Calculated properties

crystal; system; functional; remark; core-level Ir 4f7/2 binding energy (from the Fermi level, calibrated to one measured line) [eV]; core-level Ir 4f7/2 binding-energy shift (relative to the substrate's own line) [eV]
adsorbate-free Ir(111); "surface Ir atom (bonded to H and 9 Ir, and to Si of the adsorbate; 0.2 Å above the adsorbate-free surface's top heavy atom) beside the adsorbed product of the step SiH2Cl* → SiH2* + Cl* (earlier: SiH2Cl2 dissociates at its bond to Cl), coverage 0.98 per nm²"; RPBE ΔSCF on r2SCAN+rVV10 geometries; "its lab check passed, but had no case like this; one H had left the Si atom beforehand, which the equation doesn't show; the product may have lower forms"; 60.74; -0.07